hybrid DFT (HSE06) predicts that orthorhombic InAl2NAs2 (Imm2, orthorhombic) (-2.25% biaxial strain in the (100) plane, other dimensions held) has a ⟨dNN⟩ of 2.099 Å, a shortest N–neighbor distance in the first coordination shell of 1.846 Å and a longest N–neighbour distance in the first coordination sphere of 1.846 Å. DFT (r2SCAN) gives monoclinic ordered Sc2Se1.5S0.5Te (C2, monoclinic) (-1% biaxial strain in the (010) plane) a lowest q = 0 optical phonon frequency ν_opt (minus sign if imaginary) of 29.28 cm-1, a ⟨ε∞⟩ of 9.481 and a static refractive index n(0) averaged over directions of 3.079. MACE-MPA-0 (machine-learned potential) predicts that Au5SiP (P4/mmm) (remark: without LO-TO splitting) has a highest optical phonon frequency at Γ of 161 cm-1. DFT-PBEsol predicts that monoclinic Gd3KNa2S6 (C2/m, monoclinic) has a S-wave velocity of the polycrystalline material of 2.550 km s⁻¹ and a Debye temperature ΘD from the average sound velocity of 292.9 K. DD-r2SCANH predicts that trigonal LuGa3Al2P6 (P3m1, trigonal) has a calculated minimum direct band gap of 2.354 eV. DFT (r2SCAN) predicts that tetragonal zinc aluminum selenide (I-42m, tetragonal) (+1% biaxial strain in the (110) plane) (remark: without LO-TO splitting) has a highest optical phonon frequency at Γ of 405 cm-1. PET-MAD-S 1.6 (machine-learned potential) gives cubic BaSrAuP (F-43m, cubic) a Hill shear modulus of 23.60 GPa, a Young's modulus E in the Hill approximation of 60.19 GPa, an elastic constant C11 of 97.06 GPa, an elastic constant C12 of 18.36 GPa, an elastic constant C44 of 16.55 GPa and an isotropic Poisson ratio (VRH) of 0.275. DFT (r2SCAN) predicts that cubic ordered MgS0.25Se0.75 (Pm-3m, cubic) (-1.5% uniaxial strain along [001]) has a calculated energy band gap of 2.55 eV.